| formula | space group | functional | ΔE_mix vs. I4/mmm V2Cr3 and I4/mmm V2Mo3 [meV per atom] |
|---|---|---|---|
| MoCr2V2 | Amm2 | RPA@r2SCAN | 11.42 |